DFT results

PBE predicts that the (010) surface of NbAs2 (niobium diarsenide) [C2/m, #12] (5.1-Å-thick slab) has an avg. NN distance rNN of 2.602 Å, a distance between the top and bottom atomic planes of the slab of 3.601 Å and a shortest interatomic contact of 2.533 Å.

PBEsol gives the (001) surface of B1 yttrium monoantimonide (15.3-Å-thick slab) an avg. NN distance rNN of 3.021 Å, a distance between the top and bottom atomic planes of the slab of 12.47 Å and a shortest interatomic contact of 2.967 Å.

PBE predicts that the (11-20) surface of TaPbSe2 [P-6m2, #187] (3.5-Å-thick slab) has an avg. NN distance rNN of 2.677 Å, a distance between the top and bottom atomic planes of the slab of 2.184 Å and a shortest interatomic contact of 2.559 Å.

PBEsol predicts that the (010) surface of WMn [Cmmm, #65] (12.8-Å-thick slab) has an avg. NN distance rNN of 2.547 Å, a distance between the top and bottom atomic planes of the slab of 10.71 Å and a shortest interatomic contact of 2.537 Å.

PBE predicts that the (010) surface of LaNiC2 (lanthanum nickel dicarbide) [Amm2, #38] (4.6-Å-thick slab) has an avg. NN distance rNN of 1.797 Å, a distance between the top and bottom atomic planes of the slab of 3.232 Å and a shortest interatomic contact of 1.355 Å.

PBEsol predicts that the (0001) surface of β-moly disilicide (6.6-Å-thick slab) has an avg. NN distance rNN of 2.511 Å, a distance between the top and bottom atomic planes of the slab of 4.441 Å and a shortest interatomic contact of 2.450 Å.

PBE predicts that the (010) surface of Ta2AsP [Imm2, #44] (5.1-Å-thick slab) has an avg. NN distance rNN of 2.503 Å, a distance between the top and bottom atomic planes of the slab of 3.681 Å and a shortest interatomic contact of 2.442 Å.

PBEsol gives a thin film exposing the (311) face of Au (gold) (about 9 Å thick, with silver in place of the outermost gold) an avg. NN distance rNN of 2.804 Å, a thickness d from the bottommost to the topmost atom of 7.114 Å and a shortest interatomic distance between a substituted site and the remainder of the film of 2.789 Å.

LDA predicts that the (0001) surface of W3Mn [R-3m, #166] (5.3-Å-thick slab) has an avg. NN distance rNN of 2.438 Å, a distance between the top and bottom atomic planes of the slab of 3.866 Å and a shortest interatomic contact of 2.304 Å.

PBEsol gives the (111) surface of GdPt3 [Pm-3m] (9.4 Å film) an avg. NN distance rNN of 2.827 Å, a distance between the top and bottom atomic planes of the slab of 7.460 Å and a shortest interatomic contact of 2.813 Å.

PBE gives the (100) surface of ZrO2 [P42/nmc] (9.1 Å film) an avg. NN distance rNN of 2.059 Å, a distance between the top and bottom atomic planes of the slab of 7.372 Å and a shortest interatomic contact of 2.009 Å.

PBEsol predicts that the (0001) surface of CoAlO3 [R-3] (17.1 Å film) has an avg. NN distance rNN of 1.838 Å, a distance between the top and bottom atomic planes of the slab of 15.10 Å and a shortest interatomic contact of 1.745 Å.

rev-vdW-DF2 predicts that a sheet of r-BN [R3m] (5 layers) has an avg. NN distance rNN of 1.449 Å, a thickness d from the bottommost to the topmost atom of 13.06 Å and a mean interlayer spacing ⟨d⟩ of 3.264 Å.

PBEsol gives the (0001) surface of ZnGaAl [R-3m, #166] (20.6-Å-thick slab) an avg. NN distance rNN of 2.557 Å, a distance between the top and bottom atomic planes of the slab of 18.51 Å and a shortest interatomic contact of 2.502 Å.

PBE+D3(BJ) gives a two-dimensional crystal of rhombohedral antimony(III) selenide (thickness of 2 layers) an avg. NN distance rNN of 2.829 Å, a thickness d from the bottommost to the topmost atom of 16.28 Å and a mean interlayer spacing ⟨d⟩ of 9.409 Å.

PBEsol predicts that the (11-20) surface of Ga2AlSbAs2 [P3m1, #156] (8.2-Å-thick slab) has an avg. NN distance rNN of 2.471 Å, a distance between the top and bottom atomic planes of the slab of 7.181 Å and a shortest interatomic contact of 2.425 Å.

PBEsol predicts that a thin film exposing the (001) face of NiCu6 (t_film ≈ 8 Å, surface ∥ parent {311}_cubic, outermost Cu → Au) has an avg. NN distance rNN of 2.500 Å and a shortest interatomic distance between a substituted site and the remainder of the film of 2.598 Å.

PBEsol predicts that the (10-10) surface of Fe2P-type Pt2Ge (11.8-Å-thick slab) has an avg. NN distance rNN of 2.476 Å, a distance between the top and bottom atomic planes of the slab of 10.06 Å and a shortest interatomic contact of 2.367 Å.

PBEsol gives a thin film exposing the (100) face of AlCu (about 9 Å thick, with nickel in place of the outermost aluminum) an avg. NN distance rNN of 2.441 Å, a thickness d from the bottommost to the topmost atom of 7.225 Å and a shortest interatomic distance between a substituted site and the remainder of the film of 2.384 Å.

PBE predicts that the (10-10) surface of RuNi [R-3m, #166] (6.1-Å-thick slab) has an avg. NN distance rNN of 2.505 Å, a distance between the top and bottom atomic planes of the slab of 5.080 Å and a shortest interatomic contact of 2.444 Å.

PBEsol gives the (100) surface of FeGa3 (iron trigallide) [P4_2/mnm, #136] (9.3-Å-thick slab) (remark: doubtful) an avg. NN distance rNN of 2.363 Å, a distance between the top and bottom atomic planes of the slab of 7.787 Å and a shortest interatomic contact of 2.234 Å.

PBE gives the (11-20) surface of CuAl3 [R-3m, #166] (5.7-Å-thick slab) an avg. NN distance rNN of 2.578 Å, a distance between the top and bottom atomic planes of the slab of 4.252 Å and a shortest interatomic contact of 2.477 Å.

LDA predicts that the (110) surface of NbAs (niobium monoarsenide) [I4_1md, #109] (4.8-Å-thick slab) has an avg. NN distance rNN of 2.570 Å, a distance between the top and bottom atomic planes of the slab of 3.949 Å and a shortest interatomic contact of 2.551 Å.

PBE predicts that the (100) surface of BiCuSeO [P4/nmm] (7.9 Å film) has an avg. NN distance rNN of 2.288 Å, a distance between the top and bottom atomic planes of the slab of 6.101 Å and a shortest interatomic contact of 2.131 Å.

PBEsol predicts that the (010) surface of WMo [Cmmm, #65] (8.9-Å-thick slab) has an avg. NN distance rNN of 2.658 Å, a distance between the top and bottom atomic planes of the slab of 6.526 Å and a shortest interatomic contact of 2.654 Å.

PBEsol predicts that a two-dimensional crystal of Bi6Te6Se2S has an avg. NN distance rNN of 3.024 Å, a thickness d from the bottommost to the topmost atom of 7.139 Å, a lattice constant a of 7.360 Å, a mean separation ⟨d⟩ between selenium and its 6 closest neighbors of 3.058 Å and a mean separation ⟨d⟩ between sulfur and its 6 closest neighbors of 3.014 Å.

PBEsol predicts that the (001) surface of Mo2C (molybdenum hemicarbide) [Pbcn, #60] (7.8-Å-thick slab) has an avg. NN distance rNN of 2.060 Å, a distance between the top and bottom atomic planes of the slab of 6.338 Å and a shortest interatomic contact of 2.030 Å.

PBEsol predicts that the (100) surface of Co2HfSi2 [I4/mmm] (5.5 Å film) has an avg. NN distance rNN of 2.307 Å, a distance between the top and bottom atomic planes of the slab of 4.002 Å and a shortest interatomic contact of 2.153 Å.

PBE predicts that the (0001) surface of W3Mo [R-3m, #166] (5.5-Å-thick slab) has an avg. NN distance rNN of 2.555 Å, a distance between the top and bottom atomic planes of the slab of 3.978 Å and a shortest interatomic contact of 2.530 Å.

PBE+D3(BJ) predicts that a two-dimensional crystal of MoPI [P6_3mc, #186] (1L) has an avg. NN distance rNN of 2.555 Å, a thickness d from the bottommost to the topmost atom of 3.455 Å and a lattice constant a of 3.405 Å.

r2SCAN gives the (110) surface of ScAu2In [Fm-3m] (4.7 Å film) an avg. NN distance rNN of 2.831 Å, a distance between the top and bottom atomic planes of the slab of 2.798 Å and a shortest interatomic contact of 2.769 Å.

r2SCAN predicts that the (11-20) surface of MgZnSe2 [P3m1, #156] (8.3-Å-thick slab) has an avg. NN distance rNN of 2.437 Å, a distance between the top and bottom atomic planes of the slab of 6.649 Å and a shortest interatomic contact of 2.368 Å.